{"formula": "Si", "case": "Fe_Si, charge -1, spin 5/2, about Td symmetry, nucleus: Si with 4 Si at 2.35 to 2.36 Å, 7.7 Å from the atom with the most spin, mean of 12 alike", "xc": "PBEsol on HSE06 geometries", "remark": "not a gapped ground state in this method; the isotropic part lacks core polarization", "isotropic ²⁹Si hyperfine coupling a [MHz]": -1.27, "axial ²⁹Si hyperfine coupling b (A∥ = a + 2b) [MHz]": -0.29}